DFT results

- Sn2Pb2SSe3 (space group C2/m): GGA-PBEsol volume 26.6 Å³/atom
- BiPbK (space group P63mc): PET-OMAD-S (machine-learned potential) volume 38.9 Å³/atom
- Bi2MgBa2 (space group Cmc21): HSE volume 40.4 Å³/atom
- Co3Mn2Si (space group Cmmm): GGA-PBEsol volume 10.9 Å³/atom
- Cr2W8Nb3TiTa2 (space group Pm): PET-OMat-S (machine-learned potential) volume 16.2 Å³/atom
- Ba4As2S (space group Fd-3m): PBEsol+D3(BJ) volume 40.5 Å³/atom
- ordered Ba0.5Sr0.5O2 (space group Cmmm): r2SCAN+D3(BJ) volume 15.2 Å³/atom
- ordered SrTe1.5Se0.5 (space group P1): GGA-PBEsol volume 33.4 Å³/atom